[DD-PBE0 on HSE06 geometries] monoclinic Ga2O3, O_i-Si_Ga pair, charge 0, spin 1/2, on the Ga site with 4 O at a mean 1.84 Å, about C1 symmetry, nucleus: Ga with 6 O at 1.92 to 2.09 Å, 3.38 Å from the atom with the most spin (remark: this charge is never the stable one): quadrupole coupling eQVzz/h of ⁶⁹Ga = -12.9 MHz, net spin on the atom (in its Voronoi cell) = -0.001 electrons
[r²SCAN] ZnO (space group P6_3mc), (10-10) IDB*, under 2% compressive biaxial strain in the plane, repeated every 32 Å (remark: not checked against measurements; a shift away from the gap comes only from the repetition): computed band gap narrowing = 0.014 eV, valence band edge relative to the perfect crystal's = 0.023 eV, conduction band edge relative to the perfect crystal's = 0.008 eV